Computed values

formula	symmetry	case	functional	remark	result
TaNbC2	Cm	on the lattice of TaNbN2	r2SCAN	-	density of states within about 0.4 eV of the Fermi level 0.298 states/eV per atom
WHf2SiO8	P3m1	at 2 GPa	PBEsol	-	density of states within about 0.4 eV of the Fermi level 0.369 states/eV per atom
ScMn4Al8	I4/mmm	+0.5% uniaxial strain along [100]	r2SCAN	-	density of states within about 0.4 eV of the Fermi level 0.565 states/eV per atom
CuFe2Co2Ni7	P-4m2	-	PW91	-	density of states within about 0.4 eV of the Fermi level 0.964 states/eV per atom; spin polarisation near the Fermi level -54.93 %; largest spin moment on one atom 2.657 μB
CoPdNi2Si8	Cm	1.5 GPa	WC	-	density of states within about 0.4 eV of the Fermi level 0.214 states/eV per atom
NbReS2Te2	Pm	-	PBE+D3(BJ)	-	density of states within about 0.4 eV of the Fermi level 0.450 states/eV per atom
NbSeS	P-6m2	-	PBE+D3(BJ)	doubtful	density of states within about 0.4 eV of the Fermi level 0.698 states/eV per atom
NbWV2O8	P2/m	ε_[100] = -1.5%, uniaxial	PBE	-	density of states within about 0.4 eV of the Fermi level 0.501 states/eV per atom; spin polarisation near the Fermi level 69.83 %; largest spin moment on one atom 1.634 μB; energy relative to the unstrained cell 1.212 meV/atom; uniaxial stress, positive in tension -2.172 GPa
NiO	-	free-standing 2D crystal	RPBE	-	density of states within about 0.4 eV of the Fermi level 0.906 states/eV per atom; spin polarisation near the Fermi level -59.21 %; highest zone-centre vibration of the computed cell 549.1 cm⁻¹; largest spin moment on one atom 1.020 μB
TiPtSe2Te2	P3m1	biaxially strained by +0.75% in the (0001) plane	PBE+D3(BJ)	doubtful: the average over energy may be far from the value at the Fermi level itself, and can even change the other way	density of states within about 0.4 eV of the Fermi level 0.414 states/eV per atom
ordered ZrS0.75Se1.25	P3m1	at the lattice parameters of Pt4S3Se5	PBEsol	-	density of states within about 0.4 eV of the Fermi level 0.172 states/eV per atom
Nb2W2SSe7	P3m1	at 4 GPa	LDA	-	density of states within about 0.4 eV of the Fermi level 0.387 states/eV per atom
HfTiVN3	C2/m	-	LAK	-	density of states within about 0.4 eV of the Fermi level 0.354 states/eV per atom; spin polarisation near the Fermi level 9.03 %; largest spin moment on one atom 1.891 μB
HfZrNb2O8	Pmm2	-	PBEsol	doubtful: the average over energy may be far from the value at the Fermi level itself, and can even change the other way	density of states within about 0.4 eV of the Fermi level 0.512 states/eV per atom
WSe3	P6/mmm	-	vdW-DF-cx	-	density of states within about 0.4 eV of the Fermi level 0.742 states/eV per atom
Ba10InAl10Bi	Pmm2	-	r2SCAN	-	density of states within about 0.4 eV of the Fermi level 0.453 states/eV per atom